MACE-MPA-0 (machine-learned potential) predicts that CaLa2GeO6 [R-3] has a formation energy from the elements of -3.0 eV per atom. MS2 gives Ti6InSn [Pmm2] (remark: doubtful: it includes the strain energy of another functional's geometry) a formation energy from the elements of -0.3 eV per atom. SCAN+rVV10 predicts that TaNi7 [P-6m2] (remark: doubtful: it includes the strain energy of another functional's geometry) has a formation energy from the elements of -0.1 eV per atom. OFR2 gives Ru2NiSi2 [P3m1, No. 156] (remark: doubtful: it includes the strain energy of another functional's geometry) a formation energy from the elements of 0.0 eV per atom. hybrid DFT (HSE06) gives HgGeBi2 [I-42d, No. 122] (remark: doubtful: it includes the strain energy of another functional's geometry) a formation energy from the elements of 0.2 eV per atom. r2SCAN+D3(BJ)-ATM gives Sn2TiO4 [P42/mbc, No. 135] a formation energy from the elements of -2.2 eV per atom. LAK predicts that HfSi4C5 [R3m, No. 160] (remark: doubtful: it includes the strain energy of another functional's geometry) has a formation energy from the elements of -0.2 eV per atom. MACE-MPA-0 (machine-learned potential) predicts that Sc2GeTe [P-3m1, No. 164] has a formation energy from the elements of -0.9 eV per atom. hybrid DFT (HSE06) predicts that KLiCrO4 [I-4, No. 82] has a formation energy from the elements of -1.9 eV per atom. optPBE-vdW gives Mo4Se3Te5 [Cm, No. 8] (remark: doubtful: it includes the strain energy of another functional's geometry) a formation energy from the elements of -0.4 eV per atom. rVV10 gives SnMoSSe3 [Pm, No. 6] a formation energy from the elements of -0.4 eV per atom. PET-OMat-S (machine-learned potential) predicts that Rb2FeBr5 [I4mm, No. 107] (remark: not the ground state) has a formation energy from the elements of -1.3 eV per atom. DFT (PBEsol) predicts that Nb3Mn2Pd [P4/mmm, No. 123] has a formation energy from the elements of -0.2 eV per atom. DFT (PBEsol) predicts that PtRu8 [I4/mmm, No. 139] has a formation energy from the elements of 0.1 eV per atom. vdW-DF3-opt1 gives Rh8AgAu [P2/m, No. 10] (remark: doubtful: it includes the strain energy of another functional's geometry) a formation energy from the elements of 0.1 eV per atom. SevenNet-l3i5 (machine-learned potential) gives perovskite-type Mn4C a formation energy from the elements of 0.0 eV per atom. hybrid DFT (HSE06) gives AlBPSb [Pm] (remark: doubtful: it includes the strain energy of another functional's geometry) a formation energy from the elements of 0.0 eV per atom. DFT (r2SCAN) gives IrPt2NiAl4 [Cmmm, No. 65] a formation energy from the elements of -0.9 eV per atom. DFT-LDA predicts that SrSbAsO6 [P-31c, No. 163] (remark: doubtful: it includes the strain energy of another functional's geometry) has a formation energy from the elements of -2.0 eV per atom. SOGGA predicts that BeAg2GeS4 [I-4] has a formation energy from the elements of -0.4 eV per atom. MS-PBEl predicts that VNi2 [I4/mmm, No. 139] has a formation energy from the elements of -0.2 eV per atom. DFT (PBEsol) predicts that Li2CrBr4 [C2/m, No. 12] has a formation energy from the elements of -1.3 eV per atom. SevenNet-0 (machine-learned potential) gives MgCu4P2 [R-3m, No. 166] a formation energy from the elements of -0.2 eV per atom. hybrid DFT (HSE06) predicts that CrPt2Cu [P4/mmm] has a formation energy from the elements of -0.4 eV per atom.